Computed values

the aqueous cleavage of the Si-N bond of Si(SiH3)2(NH2)-NHSiH3 (a cluster model of silicon-rich nitride) by acid hydrolysis with H3O⁺ (3 additional explicit water molecules, 1 M etchant, associative mechanism) was studied in ωB97M-V/C-PCM//B3LYP-D4 (remark: this method missed its lab check), where its ΔG of the reactant complex vs. separated reactants (25 °C) equals -14.3 kJ/mol, its G_rel of the Si–O bond-forming, H-transfer transition state TS1 (25 °C, zero at separated reactants) equals 15.8 kJ/mol, its Gibbs free energy of the first intermediate (adduct) relative to the separated reactants at 25 °C equals 13.0 kJ/mol, its ΔG(TS2, 2 H transfers) vs. separated reactants at 25 °C equals 24.4 kJ/mol, its Gibbs free energy change from the separated reactants to the second intermediate, an adduct, at 25 °C equals -30.3 kJ/mol and its product-complex free energy at 25 °C, referenced to the free reactants equals -22.6 kJ/mol.
the aqueous conversion of [Sb(H2SiO4)(OH)2(H2O)]⁻ (seesaw, singlet, ligand bound by 1 O, protonated at O ×2) to [Sb(H3SiO4)(OH)3]⁻ (seesaw, singlet, ligand bound by 1 O, protonated at O ×3) (balanced by liquid water; ligand, in any protonation state: silicate) was studied in ωB97M-V/SMD//B3LYP-D4 with no outer waters (remark: not checked against measurements), where its standard free energy change ΔG° at 25 °C equals -8.3 kJ/mol.